Q: What does r2SCAN-L give for Nb4W3 (R-3m)?
A: The density of states within about 0.4 eV of the Fermi level is 0.886 states/eV per atom.

Q: What does GGA-PBEsol give for AuSn4Sb (C2/c)?
A: The density of states within about 0.4 eV of the Fermi level is 0.488 states/eV per atom.

Task: estimate the HISS result for Au9CuIn2 (P4/mmm).
Answer: density of states within about 0.4 eV of the Fermi level 0.249 states/eV per atom

Q: What does HSE give for Zn substituting for Cu in Y2CuAl3 (P3m1) (1 in 4)?
A: The density of states within about 0.4 eV of the Fermi level is 0.303 states/eV per atom.

Task: estimate the GGA-PBEsol result for a B atom occupying an As lattice site in Cu3AsS4 (P-43m) (1 in 4).
Answer: density of states within about 0.4 eV of the Fermi level 0.480 states/eV per atom

Task: estimate the r²SCAN result for an In atom occupying a vanadium lattice site in Nb2VO6 (P4_2/mnm) (1 in 4) (remark: not the ground state).
Answer: density of states within about 0.4 eV of the Fermi level 0.298 states/eV per atom, spin polarisation near the Fermi level 32.16 %, net spin moment of the cell 9.811 μB and largest spin moment on one atom 2.080 μB

Q: What does r²SCAN give for Sc4PdGa3 (Pmm2)?
A: The density of states within about 0.4 eV of the Fermi level is 0.694 states/eV per atom.

Q: What does r²SCAN give for a Sn atom occupying a Ga lattice site in Y4Cu2ZnGa (R-3m) (1 in 4)?
A: The density of states within about 0.4 eV of the Fermi level is 0.685 states/eV per atom.

Q: What does GGA-PBEsol give for the neutral Al vacancy (site 2 of 6) in Ti3TaPt2Al6 (Imm2) (24-atom cell) (remark: doubtful: the average over energy may be far from the value at the Fermi level itself, and can even change the other way)?
A: The density of states within about 0.4 eV of the Fermi level is 0.711 states/eV per atom.

Task: estimate the HISS result for Nb substituting for W in WP2 (C2/m) (1 in 12).
Answer: density of states within about 0.4 eV of the Fermi level 0.216 states/eV per atom

Q: What does SCAN give for Ti2RuPt5 (Pbam)?
A: The density of states within about 0.4 eV of the Fermi level is 0.467 states/eV per atom.

Task: estimate the r²SCAN result for an In atom occupying a Si lattice site in MnP-type PdSi (Pnma) (1 in 16).
Answer: density of states within about 0.4 eV of the Fermi level 0.252 states/eV per atom

Q: What does r2SCAN+rVV10 give for ZrRuSi (P2_1/m)?
A: The density of states within about 0.4 eV of the Fermi level is 0.481 states/eV per atom.

Q: What does rev-vdW-DF2 give for Ru substituting for Rh in Sc3Rh2In3 (P-62m) (1 in 6)?
A: The density of states within about 0.4 eV of the Fermi level is 0.654 states/eV per atom.

Q: What does TPSS give for a Nb atom occupying a Ta lattice site in AlB2-type TaB2 (P6/mmm) (1 in 8)?
A: The density of states within about 0.4 eV of the Fermi level is 0.316 states/eV per atom.

Task: estimate the r²SCAN result for a neutral Bi-on-As antisite in Pd5BiAs (P4/mmm) (28-atom cell).
Answer: density of states within about 0.4 eV of the Fermi level 0.502 states/eV per atom

Q: What does GGA-PBEsol give for a S atom occupying a Se lattice site in MnNi3Se4 (P-43m) (1 in 16) (remark: doubtful: the average over energy may be far from the value at the Fermi level itself, and can even change the other way)?
A: The density of states within about 0.4 eV of the Fermi level is 0.643 states/eV per atom.

Task: estimate the r²SCAN result for Co3Ga2Sn2 (C2/m).
Answer: density of states within about 0.4 eV of the Fermi level 0.434 states/eV per atom, spin polarisation near the Fermi level -11.73 % and largest spin moment on one atom 0.899 μB

Task: estimate the r²SCAN result for a Ru atom occupying a Co lattice site in CaCo2SiP (I4mm) (1 in 10).
Answer: density of states within about 0.4 eV of the Fermi level 0.515 states/eV per atom

Q: What does HSE give for a Sc atom occupying a Cu lattice site (site 2 of 2) in Cu3SbS4 (Pmn2_1) (1 in 12)?
A: The density of states within about 0.4 eV of the Fermi level is 0.015 states/eV per atom.

Q: What does r2SCAN+SOC give for neutral antisite Ti on the Te sublattice in Ti4BTe2 (I4/m) (28-atom cell) (remark: doubtful: the average over energy may be far from the value at the Fermi level itself, and can even change the other way)?
A: The density of states within about 0.4 eV of the Fermi level is 0.835 states/eV per atom.

Q: What does HSE give for ScIr2In (Fm-3m)?
A: The density of states within about 0.4 eV of the Fermi level is 0.167 states/eV per atom.

Q: What does GGA-PBEsol give for Sc3IrRhCu (C2/m)?
A: The density of states within about 0.4 eV of the Fermi level is 0.560 states/eV per atom and the energy of mixing from Sc3Ir2Cu and Sc3Rh2Cu in the Cmmm structure is -3.898 meV/atom.

Task: estimate the r²SCAN result for neutral antisite Mg on the Zr sublattice (next to 4 Mg, 2 Sc and 6 Zr) in MgScZr2 (Pmm2) (32-atom cell).
Answer: density of states within about 0.4 eV of the Fermi level 1.053 states/eV per atom